{"compound": "orthorhombic Cr2Ni", "space_group": "Fmmm", "method": "r2SCAN", "density [g/cm³]": 8.207, "mean distance to the nearest neighbour [Å]": 2.404, "lattice constant a [Å]": 2.973, "lattice constant b [Å]": 3.779, "lattice constant c [Å]": 11.72, "mean distance from the Cr site to its 12 nearest neighbours [Å]": 2.532}
{"compound": "hexagonal Ti2Zn", "space_group": "P-62m", "method": "r2SCAN", "resistivity times mean free path, ρλ (along c) [10⁻¹⁶ Ω m²]": 15.19}
{"compound": "orthorhombic CaLaIrZn", "space_group": "Amm2", "method": "PBEsol", "lowest optical phonon at the zone centre (negative if imaginary) [cm⁻¹]": 78.42, "electron-phonon coupling constant λ": 0.412, "electrons' mean free path at 300 K [nm]": 4.806}
{"compound": "Cs3ScF6", "space_group": "I4/m", "method": "PBEsol", "mean electronic relative permittivity": 2.374, "long-wavelength refractive index (mean over directions)": 1.541, "birefringence (extraordinary less ordinary index)": 0.014}
{"compound": "LuCuSe2", "space_group": "C2/m", "method": "LDA", "volume [Å³ per atom]": 21}
{"compound": "orthorhombic Zn2PN3", "space_group": "Cmc21", "system": "[100] axis strained uniaxially by +1%", "method": "r2SCAN", "calculated smallest direct gap [eV]": 3.861}
{"compound": "CaBi", "space_group": "P63/mmc", "system": "+0.8% biaxial strain in the (0001) plane", "method": "PET-OMat-S (machine-learned potential)", "volume [Å³ per atom]": 36}
{"compound": "tetragonal EuCuGe3", "space_group": "I4mm", "method": "vdW-DF2", "energy of formation [eV per atom]": -0.2}
{"compound": "trigonal CdMg5S4Te2", "space_group": "P3m1", "method": "SCAN", "mean electron mass [electron masses]": 0.26}
{"compound": "cubic MnFeCoSi", "space_group": "F-43m", "method": "BEEF-vdW", "volume [Å³ per atom]": 11}
{"compound": "zinc blende SnC", "space_group": "F-43m", "method": "PBEsol", "volume [Å³ per atom]": 16}
{"compound": "monoclinic SbSBr", "space_group": "C2/m", "system": "under 8 GPa", "method": "vdW-DF2", "lowest optical phonon at the zone centre (negative if imaginary) [cm⁻¹]": 50.83}
{"compound": "rhombohedral InGa3TiSb5", "space_group": "R3m", "method": "PET-OMat-S (machine-learned potential)", "volume [Å³ per atom]": 32}
{"compound": "1T-PtSe2", "method": "r2SCAN+D3(BJ)", "density of states within about 0.4 eV of the Fermi level [states/eV per atom]": 0.204, "highest zone-centre vibration of the computed cell [cm⁻¹]": 228.5}
{"compound": "cubic Ca3CdO4", "space_group": "Pm-3m", "method": "vdW-DF3-opt1", "transverse speed of sound in a polycrystal [km/s]": 4.033, "elastic Debye temperature [K]": 561.6}
{"compound": "rhombohedral In3Al2AsSb4", "space_group": "R3m", "system": "-1.5% biaxial strain in (0001), no Poisson relaxation", "method": "r2SCAN", "energy relative to the unstrained cell [meV/atom]": 5.578, "mean in-plane stress, positive in tension [GPa]": -1.962}
{"compound": "trigonal YCu3Sb2", "space_group": "P-3m1", "method": "HSE06", "remark": "doubtful: the cell is unstable against strain in DFT", "elastic constant C11 [GPa]": 159.5, "elastic constant C12 [GPa]": 60.03, "elastic constant C13 [GPa]": 46.13, "elastic constant C33 [GPa]": 122.8, "elastic constant C44 [GPa]": 3.90}
{"compound": "hexagonal Ta3TiV2N6", "space_group": "P-6", "method": "SCAN+rVV10", "volume [Å³ per atom]": 10}
{"compound": "epsilon-Ti2N", "space_group": "P42/mnm", "system": "-0.75% uniaxial strain along [110]", "method": "BLYP", "density of states within about 0.2 eV of the Fermi level [states/eV per atom]": 0.503}
{"compound": "hexagonal YCo3B2", "space_group": "P6/mmm", "system": "under 20 GPa", "method": "r2SCAN", "change in volume [%]": -7.435}
{"compound": "orthorhombic Rb4AuBr3", "space_group": "Cmmm", "system": "at the lattice parameters of Cs4AuBr3", "method": "r2SCAN", "calculated smallest direct gap [eV]": 3.659}
{"compound": "orthorhombic VWRhAg", "space_group": "Pmmm", "method": "PBEsol", "bulk modulus [GPa]": 244}
{"compound": "rhombohedral In5N3Sb2", "space_group": "R-3m", "method": "HISS", "calculated band gap [eV]": 0.0}
{"compound": "Au2Cu3", "space_group": "I4/mmm", "system": "at 3 GPa", "method": "SevenNet-0 (machine-learned potential)", "volume [Å³ per atom]": 14}